Simulation summary

## 4H-SiC (P63mc), F on C's site next to Ti on Si's site, 4H polytype, charge -1, C1 symmetry, atom: the defect's F, with 1 Si and 1 Ti as neighbours
r²SCAN results
on-site force constant (stiffest axis, with all other atoms held): 39.4 eV/Å²
on-site force constant (middle axis, with all other atoms held): 3.68 eV/Å²
on-site force constant (softest axis, with all other atoms held): 3.45 eV/Å²

## β-Si3N4 (P63/m), vacancy of N next to interstitial H, charge -3, Cs symmetry, atom: the defect's H, with 1 Si as neighbours
r²SCAN results
on-site force constant (stiffest axis, with all other atoms held): 11.3 eV/Å²
on-site force constant (middle axis, with all other atoms held): 3.50 eV/Å²
on-site force constant (softest axis, with all other atoms held): 2.24 eV/Å²
harmonic zero-point energy with H less that with D: 63 meV

## c-elemental silicon, C in an interstitial position complexed with C in an interstitial position, charge -1, C2h symmetry, atom: the defect's C with the longer distance to its nearest Si, with 3 Si as neighbours
r²SCAN results
on-site force constant (stiffest axis, with all other atoms held): 45.1 eV/Å²
on-site force constant (middle axis, with all other atoms held): 16.6 eV/Å²
on-site force constant (softest axis, with all other atoms held): 3.91 eV/Å²

## α-quartz silicon(IV) oxide (No. 154), F-for-O substitution complexed with a Hf-for-Si substitution, charge +1, C1 symmetry, atom: the defect's F, with 1 Si as neighbours
r²SCAN results
remark: further local modes may be missing
on-site force constant (stiffest axis, with all other atoms held): 35.6 eV/Å²
on-site force constant (middle axis, with all other atoms held): 3.60 eV/Å²
on-site force constant (softest axis, with all other atoms held): 3.31 eV/Å²